According to rev-vdW-DF2//r²SCAN+rVV10, the reaction C6H15Si* + H2 → C6H16Si + H* at a full inhibitor layer of butyl(dimethylamino)dimethylsilane (bound by SiMe2(nBu)(NMe2) + H* → SiC6H15* + C2H7N; 2.1 per nm²) on amorphous SiO2 surface with an OH density of 4.1 nm⁻² (1.45 nm² surface unit cell) (remark: r2SCAN+rVV10 missed its lab check on layers' densities and losses; one patch of a glass that a learned potential made; the slab has a lower form) has an activation barrier (from the adsorbed state) of 2.42 eV, a transition-state energy (relative to the separated reactants) of 2.40 eV, a reaction energy (from the separated reactants to the adsorbed products) of 1.16 eV, a reaction energy (from the separated reactants to the separated products) of 1.66 eV and a desorption energy of the gaseous product of 0.50 eV.
At the rev-vdW-DF2//r²SCAN+rVV10 level, the reaction Mo(PhEt)2 → Mo(PhEt)* + PhEt (Mo(PhEt)2 = bis(ethylbenzene)molybdenum) on HfO2(-111) (monoclinic, chlorinated, terminal Cl 2.3/nm², bridging Cl 6.9/nm²) (1.31 nm² surface unit cell) (remark: r2SCAN+rVV10 missed its lab check on barriers; a lower path may exist; a spin crossing wasn't calculated; an electron probably moves on adsorption; includes the strain of a crowded layer; the saddle may be that of another motion) shows an activation barrier (from the adsorbed state) of 1.77 eV.
According to rev-vdW-DF2//r²SCAN+rVV10, the reaction O-H* + WCl5 → O-WCl4* + HCl on TiN(111) capped by 1 ML O in the next-layer N positions, with one in three O bearing H (0.93 nm² surface unit cell) (remark: r2SCAN+rVV10 missed its lab check on barriers; a lower path may exist; crowded by its periodic images; includes a surface proton's move; other bonds change too; the adsorbed molecule is an ion) has an activation barrier (from the adsorbed state) of 1.16 eV.
According to HSE06-D3(BJ)//r²SCAN+rVV10, the reaction O-[C4H12NSi]* + Ru(EtCp)2 → O-Ru(EtCp)* + [C4H12NSi]EtCp (Ru(EtCp)2 = bis(ethylcyclopentadienyl)ruthenium) at a full inhibitor layer of bis(dimethylamino)dimethylsilane (bound by SiMe2(NMe2)2 + H* → SiC4H12N* + C2H7N; 2.0 per nm²), less one molecule per cell, on amorphous MoO3 with 4.1 OH per nm² (a model of molybdenum's native oxide) (1.46 nm² cell) (remark: not checked against measurements; from a constrained structure, not a true saddle; its electronic state is in doubt; one patch of a glass that a learned potential made; the adsorbed precursor is ionized, so this holds only at about one per cell) has an activation barrier (from the adsorbed state) of 3.74 eV.
At the rev-vdW-DF2//r²SCAN+rVV10 level, the reaction RuO4 → RuO4* (between the inhibitors) at a full inhibitor layer of 1-hexyne (bound by BuCCH → C6H9* + ½ H2; 6.3 per nm²), less one molecule per cell, on clean Ru(0001) (1.57 nm² surface unit cell) (remark: not checked against measurements; the adsorbed precursor is ionized, so this holds only at about one per cell; the top may be a constrained point on the way into the layer) shows an activation barrier (from the adsorbed state) of 0.34 eV.
According to optB88-vdW//r²SCAN+rVV10, the reaction [C4H10O3P]H* + MoF6 → [C4H10O3P]MoF5* + HF at a full inhibitor layer of butylphosphonic acid (bound by BuPO3H2 → PC4H10O3* + ½ H2; 5.4 per nm²) on bare W(110) (1.48 nm² cell) (remark: not checked against measurements; an unconfirmed saddle; its electronic state is in doubt; the adsorbed precursor is ionized, so this holds only at about one per cell) has an activation barrier (from the adsorbed state) of 1.17 eV.
According to HSE06-D3(BJ)//r²SCAN+rVV10, the reaction C4H10O3P* + H2O → BuPO3H2 + OH* at a full inhibitor layer of butylphosphonic acid (bound by BuPO3H2 + H* → PC4H10O3* + H2; 5.1 per nm²) on H-capped silicon (100)-(2×1) surface, one H on each atom of the dimers (1.18 nm² surface unit cell) (remark: r2SCAN+rVV10 missed its lab check on layers' densities and losses) has an activation barrier (from the adsorbed state) of 1.09 eV, a transition-state energy (relative to the separated reactants) of 0.77 eV, a reaction energy (from the separated reactants to the adsorbed products) of -0.53 eV, a reaction energy (from the separated reactants to the separated products) of 0.78 eV and a desorption energy of the gaseous product of 1.30 eV.
At the HSE06-D3(BJ)//r²SCAN+rVV10 level, the reaction N-H* + RuO4 → N-RuO3(OH)* on β-phase Si3N4 (0001) facet with areal densities [Cl] = 6.0 nm⁻² and [NH] = 6.0 nm⁻² (1.50 nm² surface unit cell) (remark: r2SCAN+rVV10 missed its lab check on barriers) shows an activation barrier (from the adsorbed state) of 3.29 eV and a transition-state energy (relative to the separated reactants) of 2.96 eV.
According to rev-vdW-DF2//r²SCAN+rVV10, the reaction MoO2Cl2 → MoO2Cl* + Cl* (opening one of the surface's Si-Ge bonds) on Si0.5Ge0.5(100)-(2×1), with one H on each dimer atom (1.22 nm² cell) (remark: r2SCAN+rVV10 missed its lab check on barriers; one random arrangement of the alloy) has an activation barrier (from the adsorbed state) of 1.39 eV and a transition-state energy (relative to the separated reactants) of 1.01 eV.